Simulation summary

Q: What does LAK on r²SCAN geometries give for an O atom (bonded to 2 In, 1 Ga and 1 Zn; 3.04 Å from the defect) at an O vacancy holding one H (charge -1; as H on metal; the missing O was bonded to 1 In, 1 Ga and 2 Zn; nearest metals Zn at 1.9 Å, Ga at 1.9 Å, In at 2.3 Å, Zn at 2.4 Å and Ga at 3.5 Å) in low-density a-InGaZnO<sub>4</sub> (ρ = 5.53 g/cm³) (remark: such values missed their lab check; a learned potential made the glass; it may ionize in a larger cell; metals trap two of the electrons, and in HSE06 such forms are almost never as stable as charge +1)?
A: The C_Q(¹⁷O) is -3.51 MHz.